Computed values

gaseous MnCl, name: manganese monochloride
functional: ωB97M-V//ωB97X-D3(BJ)
Mn 4s share of the extra electron's orbital in the relaxed anion: 80 %
Mn 3d share of the extra electron's orbital in the relaxed anion: 7 %
share of the extra electron's orbital in the relaxed anion that lies outside the free atoms' occupied shells: 8 %
root-mean-square radius of the extra electron's orbital in the relaxed anion: 2.2 Å

gaseous Mn(MeCp), name: (methylcyclopentadienyl)manganese
functional: ωB97M-V//ωB97X-D3(BJ)
Mn 4s share of the extra electron's orbital in the relaxed anion: 87 %
share of the extra electron's orbital in the relaxed anion that lies outside the free atoms' occupied shells: 9 %
root-mean-square radius of the extra electron's orbital in the relaxed anion: 2.3 Å

gaseous Mn(EtCp), name: (ethylcyclopentadienyl)manganese
functional: ωB97M-V//ωB97X-D3(BJ)
Mn 4s share of the extra electron's orbital in the relaxed anion: 87 %
share of the extra electron's orbital in the relaxed anion that lies outside the free atoms' occupied shells: 9 %
root-mean-square radius of the extra electron's orbital in the relaxed anion: 2.3 Å